wurtzite-type AlN with zinc substituted on 8.33% and silicon on 8.33% of the cation sites, (0001) epitaxial film, biaxial strain of +3%, alloy modelled by one Al₄₀Zn₄Si₄N₄₈ SQS, spatially uniform P reversal passing through hexagonal BN-like layers
functional: r2SCAN+rVV10
remark: not checked against measurements
transition-state energy for polarization switching, relative to the initial polar state: 249.1 meV per formula unit
energy of the switched state relative to the initial state, with the dopant sites unchanged: 0.9 meV per formula unit
c-axis spontaneous polarization, half the polarization change on switching: 122.9 μC cm⁻²

Pca2₁ Hf₀.₅Zr₀.₅O₂ with 6.25% La on cation sites, compensated by vacancies on 1.56% of O sites, (001) film, ε_xx = ε_yy = -2%, single SQS cell (Hf₁₅Zr₁₅La₂O₆₃), lowest unconstrained switching pathway found, 32 f.u. switched
functional: r2SCAN+rVV10
remark: not checked against measurements
transition-state energy for polarization switching, relative to the initial polar state: 26.0 meV per formula unit

Er-doped wurtzite GaN with Er on 50% of cation sites, stress-free, single Ga₂₄Er₂₄N₄₈ special quasirandom structure, lowest-barrier path found without constraints for polarization reversal in 48 formula units
functional: r2SCAN
remark: not checked against measurements; the saddle is unconfirmed
transition-state energy for polarization switching, relative to the initial polar state: 47.1 meV per formula unit

polar orthorhombic (Pca21) ZrO₂ with Si on 6.25% of the cation sites, film orientation (111), biaxial strain 0%, one Zr₃₀Si₂O₆₄ SQS, switching path: uniform, polar ↔ spacer layer swap
functional: r2SCAN
remark: not checked against measurements
transition-state energy for polarization switching, relative to the initial polar state: 17.1 meV per formula unit
energy of the switched state relative to the initial state, with the dopant sites unchanged: 0.0 meV per formula unit
c-axis spontaneous polarization, half the polarization change on switching: 38.4 μC cm⁻²

Pca2₁ Hf₀.₅Zr₀.₅O₂ with 6.25% Ga on cation sites, compensated by vacancies on 1.56% of O sites, (001) film with ε_xx = ε_yy = -3% in the film plane, one Hf₁₅Zr₁₅Ga₂O₆₃ SQS supercell, all polar units switched together via the tetragonal phase
functional: HSE06 on r2SCAN+rVV10 geometries
remark: not checked against measurements
transition-state energy for polarization switching, relative to the initial polar state: 64.3 meV per formula unit

Sc- and F-doped o-HfO₂ (Pca2₁), Sc on 3.12% of cation sites and F on 1.56% of anion sites, zero external stress, single Hf₃₁ScO₆₃F SQS cell, concerted ferroelectric switching by O migration across the cation layers via Pbcm
functional: r2SCAN+rVV10
remark: not checked against measurements
transition-state energy for polarization switching, relative to the initial polar state: 163.1 meV per formula unit
energy of the switched state relative to the initial state, with the dopant sites unchanged: 0.0 meV per formula unit
c-axis spontaneous polarization, half the polarization change on switching: 67.3 μC cm⁻²

Pca2₁ Hf₀.₅Zr₀.₅O₂ with 6.25% Sc on cation sites, compensated by vacancies on 1.56% of O sites, (111) film, +1% biaxial strain, Hf₁₅Zr₁₅Sc₂O₆₃ SQS cell, homogeneous polarization switching via Pbcm with O crossing the cation planes
functional: r2SCAN
remark: not checked against measurements
transition-state energy for polarization switching, relative to the initial polar state: 165.2 meV per formula unit
energy of the switched state relative to the initial state, with the dopant sites unchanged: -0.5 meV per formula unit
c-axis spontaneous polarization, half the polarization change on switching: 69.2 μC cm⁻²

scandium-doped wurtzite AlN (25% of cation sites) with dopants only in alternate basal planes, no applied stress, Al₃₆Sc₁₂N₄₈ supercell, polarization reversed uniformly by way of the layered hexagonal phase
functional: LDA
remark: not checked against measurements
transition-state energy for polarization switching, relative to the initial polar state: 96.4 meV per formula unit
energy of the switched state relative to the initial state, with the dopant sites unchanged: -0.1 meV per formula unit

Pca2_1 ZrO₂:(Gd,Ce) with 6.25% Gd and 3.12% Ce on the cation sublattice and 1.56% charge-compensating V_O on the O sublattice, stress-free, single Zr₂₉Gd₂CeO₆₃ special quasirandom structure, lowest-barrier path found without constraints for polarization reversal in 32 formula units
functional: LDA
remark: not checked against measurements
transition-state energy for polarization switching, relative to the initial polar state: 25.7 meV per formula unit

Gd,Ta-codoped polar orthorhombic HfO₂ (Pca2₁) with 6.25% Gd and 6.25% Ta on the cation sites, stress-free, single Hf₂₈Gd₂Ta₂O₆₄ special quasirandom structure, lowest-barrier path found without constraints for polarization reversal in 32 formula units
functional: LDA
remark: not checked against measurements
transition-state energy for polarization switching, relative to the initial polar state: 54.9 meV per formula unit

polar orthorhombic (Pca21) HfO2, (011) film at -2% biaxial strain, uniform polarization reversal with the polar and spacer layers swapping roles
functional: HSE06 on r2SCAN+rVV10 geometries
remark: not checked against measurements
transition-state energy for polarization switching, relative to the initial polar state: 66.2 meV per formula unit

B-doped wurtzite Al₀.₆₇Sc₀.₃₃N with B on 8.33% of cation sites, (0001) film, ε_xx = ε_yy = 0%, single SQS cell (Al₂₈Sc₁₆B₄N₄₈), lowest unconstrained switching pathway found, 48 f.u. switched
functional: PBEsol
remark: not checked against measurements
transition-state energy for polarization switching, relative to the initial polar state: 49.1 meV per formula unit

Pca2₁ HfO₂ with 12.5% Sc on cation sites, compensated by vacancies on 3.12% of O sites, zero stress, single Hf₂₈Sc₄O₆₂ SQS cell, homogeneous polarization switching with polar and spacer layers interchanged
functional: r2SCAN
remark: not checked against measurements
transition-state energy for polarization switching, relative to the initial polar state: 61.0 meV per formula unit
energy of the switched state relative to the initial state, with the dopant sites unchanged: 26.8 meV per formula unit
c-axis spontaneous polarization, half the polarization change on switching: 43.6 μC cm⁻²

Pca2₁ HfO₂ with 12.5% Lu on cation sites, compensated by vacancies on 3.12% of O sites, zero external stress, single Hf₂₈Lu₄O₆₂ SQS cell, concerted ferroelectric switching by O migration across the cation layers via Pbcm
functional: HSE06 on r2SCAN+rVV10 geometries
remark: not checked against measurements
transition-state energy for polarization switching, relative to the initial polar state: 223.4 meV per formula unit

Y-doped wurtzite Al₀.₆₇Sc₀.₃₃N with Y on 8.33% of cation sites, stress-free, single Al₂₈Sc₁₆Y₄N₄₈ special quasirandom structure, lowest-barrier path found without constraints for polarization reversal in 48 formula units
functional: HSE06 on r2SCAN+rVV10 geometries
remark: not checked against measurements
transition-state energy for polarization switching, relative to the initial polar state: 59.8 meV per formula unit

Pca2_1 HfO₂:(Gd,Ti) with 12.5% Gd and 6.25% Ti on the cation sublattice and 3.12% charge-compensating V_O on the O sublattice, zero external stress, single Hf₂₆Gd₄Ti₂O₆₂ SQS cell, concerted ferroelectric switching by O migration across the cation layers via Pbcm
functional: PBEsol
remark: not checked against measurements; the polar phase is strongly distorted
transition-state energy for polarization switching, relative to the initial polar state: 149.3 meV per formula unit
energy of the switched state relative to the initial state, with the dopant sites unchanged: 38.7 meV per formula unit
c-axis spontaneous polarization, half the polarization change on switching: 70.0 μC cm⁻²

Pca2₁ HfO₂ with 3.12% Ca on cation sites, compensated by vacancies on 1.56% of O sites, (111) film, 0% biaxial strain, Hf₃₁CaO₆₃ SQS cell, homogeneous polarization switching via Pbcm with O crossing the cation planes
functional: r2SCAN
remark: not checked against measurements
transition-state energy for polarization switching, relative to the initial polar state: 177.3 meV per formula unit
energy of the switched state relative to the initial state, with the dopant sites unchanged: -0.1 meV per formula unit
c-axis spontaneous polarization, half the polarization change on switching: 67.7 μC cm⁻²

polar orthorhombic (Pca21) Hf₀.₅Zr₀.₅O₂ with Ti on 18.8% of the cation sites, stress-free, single Hf₁₃Zr₁₃Ti₆O₆₄ special quasirandom structure, lowest-barrier path found without constraints for polarization reversal in 32 formula units
functional: r2SCAN+rVV10
remark: not checked against measurements
transition-state energy for polarization switching, relative to the initial polar state: 25.8 meV per formula unit

Pca2₁ HfO₂ with 6.25% Ca on cation sites, compensated by vacancies on 3.12% of O sites, zero stress, single Hf₃₀Ca₂O₆₂ SQS cell, homogeneous polarization switching with polar and spacer layers interchanged
functional: HSE06 on r2SCAN+rVV10 geometries
remark: not checked against measurements
transition-state energy for polarization switching, relative to the initial polar state: 62.5 meV per formula unit

Lu-doped wurtzite Ga₀.₇₅Sc₀.₂₅N with Lu on 4.17% of cation sites, stress-free, single Ga₃₄Sc₁₂Lu₂N₄₈ special quasirandom structure, lowest-barrier path found without constraints for polarization reversal in 48 formula units
functional: r2SCAN+rVV10
remark: not checked against measurements
transition-state energy for polarization switching, relative to the initial polar state: 88.5 meV per formula unit

Al,Ta-codoped polar orthorhombic Hf₀.₅Zr₀.₅O₂ (Pca2₁) with 12.5% Al and 12.5% Ta on the cation sites, stress-free, single Hf₁₂Zr₁₂Al₄Ta₄O₆₄ special quasirandom structure, lowest-barrier path found without constraints for polarization reversal in 32 formula units
functional: r2SCAN
remark: not checked against measurements; the saddle is unconfirmed
transition-state energy for polarization switching, relative to the initial polar state: 6.9 meV per formula unit

polar orthorhombic (Pca21) HfO2 with uncompensated vacancies on 1.56% of the O sites, stress-free, Hf32O63 cell, uniform polarization reversal with the polar and spacer layers swapping roles
functional: HSE06 on r2SCAN+rVV10 geometries
remark: not checked against measurements; may be too low, as this method's own top may lie elsewhere; another path to the same state is lower
transition-state energy for polarization switching, relative to the initial polar state: 59.4 meV per formula unit

Pca2_1 ZrO₂:(La,Ce) with 6.25% La and 3.12% Ce on the cation sublattice and 1.56% charge-compensating V_O on the O sublattice, zero stress, one Zr₂₉La₂CeO₆₃ SQS supercell, coherent switching path through the t-phase
functional: r2SCAN+rVV10
remark: not checked against measurements
transition-state energy for polarization switching, relative to the initial polar state: 35.3 meV per formula unit
energy of the switched state relative to the initial state, with the dopant sites unchanged: 30.6 meV per formula unit
c-axis spontaneous polarization, half the polarization change on switching: 44.4 μC cm⁻²

wurtzite-type AlN with calcium substituted on 8.33% and tantalum on 4.17% of the cation sites, stress-free, single Al₄₂Ca₄Ta₂N₄₈ special quasirandom structure, lowest-barrier path found without constraints for polarization reversal in 48 formula units
functional: PBEsol
remark: not checked against measurements
transition-state energy for polarization switching, relative to the initial polar state: 67.7 meV per formula unit